First-principles data

formula  symmetry  functional  magnetic moment per atom [μ_B/atom]
Ca$_{2}$GdYLi$_{4}$Pb$_{4}$  C2/m  PBEsol  0.58